First-principles data

Calculations on a neutral F vacancy defect (VF) (site 2 of 3) in monoclinic AgCu₄F₈ in #12 (cell size N_atoms = 26) with HISS yield a net spin magnetization integrated over the cell of 5 μB and a maximum site-projected spin moment of 0.843 μB.
With LDA, we obtain for a Bi dopant on a Mn site (BiMn) in tetragonal manganese selenide in #129 (substituted fraction x = 1/16) a D(E) averaged from about 0.4 eV below to about 0.4 eV above E_F of 0.135 states/eV per atom, a spin polarization around the Fermi energy of -55.25 %, a net spin magnetization integrated over the cell of 4.004 μB and a maximum site-projected spin moment of 4.185 μB.
With PET-OMat-S (machine-learned potential), we obtain for Fe2Co3Si3 in Amm2 a cell volume per atom of 10.7 Å^3/atom.
With HSE06, we obtain for the (001) surface of LuVO3 in Pnma (10.3 Å film) (remark: doubtful) a calculated energy gap of 2.11 eV.
With r2SCAN, we obtain for Au2HgGeS4 in Pmn21 (remark: doubtful) a hole effective mass (harmonic mean over directions) of 0.803 m0.
With PBEsol, we obtain for Ca2AlBiO6 in P21/c (remark: doubtful) a hole effective mass (harmonic mean over directions) of 3.228 m0.
Calculations on monoclinic PdTaF₆ in #12 with r2SCAN+D3(BJ) yield a cell volume per atom of 14.8 Å^3/atom.
Calculations on a thin (110)-oriented layer of Sr₂MgAu (slab thickness of about 8 Å, indexed in the ordered cell, Au atoms nearest the surface replaced with Ag) with PBEsol yield a calculated energy gap of 0.00 eV.
Calculations on a (010)-oriented orthorhombic SrPd₂Al surface in #59 (6.9 Å slab) with LDA (remark: doubtful) yield a D(E) averaged from about 0.2 eV below to about 0.2 eV above E_F of 0.332 states/eV per atom.
With r2SCAN, we obtain for a Zn dopant on a Fe site (ZnFe) (13-fold site) in epsilon-Fe₅Al₈ (substituted fraction x = 1/10) a cell parameter a of 8.813 Å, an average distance from the dopant site to its 13 nearest neighbors of 2.756 Å and a change in cell volume per atom of 1.290 %.
Calculations on a neutral Ni vacancy defect (VNi) in orthorhombic Ni₂Cu₅Al in #55 (cell size N_atoms = 32) with HSE06 yield a D(E) averaged from about 0.4 eV below to about 0.4 eV above E_F of 0.254 states/eV per atom.
Calculations on triclinic AuSi₇C₈ in #1 (middle dopant–dopant configuration) with r2SCAN+rVV10 (remark: doubtful: it includes the strain energy of another functional's geometry) yield a pair interaction energy E_int (negative values indicate attraction) of 0.015 eV.